At the r2SCAN+rVV10 with HSE06 band edges level, a vertical GaGeTe/InSe heterostructure of monolayers shows an electron barrier from the lower sheet into the upper of 0.256 eV. According to r2SCAN+rVV10 with HSE06 band edges, a vertical In2Se3-oct/PtTe₂ heterostructure of monolayers (remark: unreliable, as it has next to no gap) has an electron barrier from the lower sheet into the upper of -1.099 eV. At the r2SCAN+rVV10 with HSE06 band edges level, TiNBr on GaTe (remark: unreliable, as it has next to no gap) shows an electron barrier from the lower sheet into the upper of -1.614 eV. According to r2SCAN+rVV10 with HSE06 band edges, a vertical W₀.₇₅Mo₀.₂₅Se₂/HfSe₂ heterostructure of monolayers has an electron barrier from the lower sheet into the upper of 1.093 eV. At the r2SCAN+rVV10 with HSE06 band edges level, a vertical W₀.₂₅Mo₀.₇₅Te₂/MgAl₂Se₄ heterostructure of monolayers shows an electron barrier from the lower sheet into the upper of -0.353 eV. At the r2SCAN+rVV10 with HSE06 band edges level, PtTeS on MoS2 shows an electron barrier from the lower sheet into the upper of -1.067 eV. At the r2SCAN+rVV10 with HSE06 band edges level, a vertical MoS₂/MoTeSe heterostructure of monolayers shows an electron barrier from the lower sheet into the upper of 0.022 eV. According to r2SCAN+rVV10 with HSE06 band edges, a vertical MoTeS/W₀.₂₅Mo₀.₇₅S₂ heterostructure of monolayers has an electron barrier from the lower sheet into the upper of -0.623 eV.